Task: estimate the r2SCAN+D3(BJ) result for TiNBr (R-3m).
Answer: calculated bandgap 0.77 eV

Q: What does TM give for HfVS2Se2 (C2/m, No. 12)?
A: The total magnetic moment per atom is 0.17 μB/atom.

Q: What does r2SCAN give for CrRh4CuGa2 (P4/mmm, No. 123) (at a pressure of 5 GPa)?
A: The near-Fermi-level density of states (DOS, window half-width ≈ 0.4 eV) is 0.479 states/eV per atom, the maximum zone-centre vibrational frequency of the computational cell is 289.4 1/cm and the largest atomic spin magnetic moment is 2.651 Bohr magnetons.

Q: What does PET-MAD-S 1.6+D3(BJ) (machine-learned potential) give for ordered GaTe0.125Se0.875 (P3m1, No. 156) (under uniaxial strain of +0.75% in the [11-20] direction)?
A: The lowest zone-center optical phonon frequency (negative if imaginary) is 12.27 1/cm.

Task: estimate the HSE12 result for HfMoCu (P4/nmm, No. 129).
Answer: volume per atom 16.2 Å³/atom

Task: estimate the N12 result for CuBC4N4 (copper(I) tetracyanoborate) (P-43m, No. 215) (biaxial ε_∥ = +1.2%, (111) plane).
Answer: lowest zone-center optical phonon frequency (negative if imaginary) 100.0 1/cm, orientationally averaged electronic relative permittivity ε_r,∞ 2.925, n_avg (long-wavelength limit, mean over directions) 1.710 and birefringence Δn (n_e − n_o) -0.009

Task: estimate the MACE-MPA-0 (machine-learned potential) result for MgTe (F-43m) (-1.2% uniaxial strain along [110]).
Answer: energy relative to the unstrained structure 0.529 meV/atom and σ (uniaxial, tension positive) -0.421 GPa

Q: What does PET-MAD-S 1.6 (machine-learned potential) give for KAgNaIrH6 (F-43m, No. 216)?
A: The enthalpy of formation is -0.19 eV atom⁻¹.

Task: estimate the OFR2 result for CrSbF6 (R-3, No. 148) (+3% shear deformation between [1-100] and [0001]).
Answer: total magnetic moment per atom 0.38 μB/atom

Q: What does LDA give for Ba2SrNa (Cmmm, No. 65)?
A: The calculated bandgap is 0.00 eV.

As measured, unstrained MnCo2Sn (L2_1, Fm-3m) has an ordered moment of 4 μB (for Mn).
Q: What does r2SCAN+rVV10 give for full-Heusler MnCo2Sn (under uniaxial strain of -1.5% in the [110] direction)?
A: The near-Fermi-level density of states (DOS, window half-width ≈ 0.2 eV) is 0.398 states/eV per atom, the Fermi velocity averaged over the Fermi surface is 5.113 10⁵ m/s, the spin polarization ratio near the Fermi energy is 28.41 %, the largest atomic spin magnetic moment is 3.423 Bohr magnetons, the energy relative to the unstrained structure is 2.293 meV/atom and the σ (uniaxial, tension positive) is -3.796 GPa.

Task: estimate the PBEsol result for Li2HfBr2I4 (C2/m, No. 12).
Answer: volume per atom 35.5 Å³/atom

Task: estimate the LDA result for Sc4As3S (Cmmm) (-2% biaxial strain in the (001) plane).
Answer: volume per atom 18.2 Å³/atom

Q: What does PBEsol give for ordered In2S2Te0.5Se0.5 (Imm2, No. 44)?
A: The volume per atom is 30.8 Å³/atom.

Q: What does PBEsol give for GaAl2As3 (Imm2, No. 44) (at a pressure of 4 GPa)?
A: The volume per atom is 21.9 Å³/atom.

Task: estimate the vdW-DF2 result for Ba3Sc2S6 (I4/mmm) (on the lattice of Ba3Lu2S6).
Answer: calculated bandgap 1.31 eV